1. RuRhCo2Al4 (Pmm2, orthorhombic), +1.6% [010] uniaxial strain, lateral dimensions fixed: PET-OMat-S (machine-learned potential) E_strained − E_unstrained 3.226 meV/atom, tension-positive uniaxial stress 5.050 GPa
2. anatase TiO2, uniaxial strain ε = +2% along [001]: GFN1-xTB (tight binding) E_strained − E_unstrained 0.899 meV/atom, tension-positive uniaxial stress 1.400 GPa
3. Ca2SiO4 (P21/c, monoclinic), -4.5% [100] uniaxial strain, lateral dimensions fixed: rigid-ion Morse (force field) E_strained − E_unstrained 15.72 meV/atom, tension-positive uniaxial stress -8.339 GPa
4. ordered InP0.75As0.25 (R3m, rhombohedral), [1-100], [0001] shear strain component = +2.25%: CHGNet 0.3.0 (machine-learned potential) E_strained − E_unstrained 0.260 meV/atom, σ_shear 0.118 GPa
5. cubic spinel ZnIn2O4, uniaxial strain ε = -1.2% along [001]: WC E_strained − E_unstrained 0.745 meV/atom, tension-positive uniaxial stress -1.514 GPa
6. InGa4AlSb6 (Cm, monoclinic), -1.5% (001) biaxial strain: DFT-PBE E_strained − E_unstrained 3.783 meV/atom, average in-plane normal stress (+ tensile, − compressive) -1.281 GPa
7. In3PAs2 (Pmm2), +2% biaxial strain in the (001) plane, other dimensions held: GFN1-xTB (tight binding) E_strained − E_unstrained 7.970 meV/atom, average in-plane normal stress (+ tensile, − compressive) 2.223 GPa
8. Li2VBiO6 (R3, rhombohedral), ε_biax = +2% in the (0001) plane, all other strains zero: PET-OMAD-S (machine-learned potential) E_strained − E_unstrained 6.954 meV/atom, average in-plane normal stress (+ tensile, − compressive) 4.936 GPa
9. Cr4S3OBr4, two-dimensional structure, biaxial strain ε∥ = +0.5%: PET-OMat-S (machine-learned potential) E_strained − E_unstrained 0.436 meV/atom, average in-plane stress σ2D (+ tensile, − compressive) 0.505 N/m
10. Ga2Al3BAs6 (P3m1), +0.75% shear strain between [11-20] and [1-100]: GFN1-xTB (tight binding) E_strained − E_unstrained 0.098 meV/atom, σ_shear 0.212 GPa
11. Ti3IrSi4 (Pm), -2% uniaxial strain along [001]: PET-OMat-S (machine-learned potential) E_strained − E_unstrained 1.994 meV/atom, tension-positive uniaxial stress -2.291 GPa
12. CuZr (Cm, monoclinic), -0.75% (001) biaxial strain: MACE-MPA-0 (machine-learned potential) E_strained − E_unstrained 0.718 meV/atom, average in-plane normal stress (+ tensile, − compressive) -0.835 GPa
13. MgZnSc4O8 (F-43m, cubic), uniaxial strain ε = -1.2% along [001]: rigid-ion Morse (force field) E_strained − E_unstrained 0.836 meV/atom, tension-positive uniaxial stress -1.841 GPa
14. ZrTaNbN3 (Amm2, orthorhombic), uniaxial strain ε = +0.75% along [100]: PET-OMat-S (machine-learned potential) E_strained − E_unstrained 0.854 meV/atom, tension-positive uniaxial stress 3.219 GPa
15. Bi3SbSe2Te4, two-dimensional structure, biaxial strain ε∥ = +0.75%: DFT-PBEsol E_strained − E_unstrained 0.689 meV/atom, average in-plane stress σ2D (+ tensile, − compressive) 0.553 N/m
16. Sr2HfTaO6 (P4/mmm, tetragonal), [001], [110] shear strain component = +2.25%: PET-OMat-S (machine-learned potential) E_strained − E_unstrained 1.233 meV/atom, σ_shear 1.277 GPa
17. ordered Cu2Sb0.5As0.5 (P4mm, tetragonal), +0.75% (001) biaxial strain: PET-MAD-S 1.6 (machine-learned potential) E_strained − E_unstrained 0.740 meV/atom, average in-plane normal stress (+ tensile, − compressive) 0.986 GPa
18. TaWC2 (P4/mmm, tetragonal), ε_biax = +3.6% in the (100) plane, all other strains zero: CHGNet 0.3.0 (machine-learned potential) E_strained − E_unstrained 43.97 meV/atom, average in-plane normal stress (+ tensile, − compressive) 17.50 GPa
19. Al4HfZrC5 (R3m, rhombohedral), +0.75% (0001) biaxial strain: PET-OMat-S (machine-learned potential) E_strained − E_unstrained 1.881 meV/atom, average in-plane normal stress (+ tensile, − compressive) 3.285 GPa
20. Pb2Ti2P3F3 (Pmmm), -4.5% biaxial strain in the (001) plane, other dimensions held: SevenNet-0 (machine-learned potential) E_strained − E_unstrained 50.69 meV/atom, average in-plane normal stress (+ tensile, − compressive) -11.28 GPa
21. Fe4Co (Fmmm, orthorhombic), uniaxial strain ε = +3% along [100]: MEAM (force field) E_strained − E_unstrained 3.318 meV/atom, tension-positive uniaxial stress 2.900 GPa
22. hexagonal CsCdBr3, uniaxial strain ε = -0.5% along [0001]: PET-OMAD-S (machine-learned potential) E_strained − E_unstrained 0.081 meV/atom, tension-positive uniaxial stress -0.147 GPa
23. Hf2InC MAX phase, ε_biax = +4.5% in the (0001) plane, all other strains zero: PET-MAD-S 1.6 (machine-learned potential) E_strained − E_unstrained 57.60 meV/atom, average in-plane normal stress (+ tensile, − compressive) 11.01 GPa
24. ordered WGe0.5Si1.5 (Amm2, orthorhombic), -3% (100) biaxial strain: DFT-PBE E_strained − E_unstrained 46.03 meV/atom, average in-plane normal stress (+ tensile, − compressive) -18.91 GPa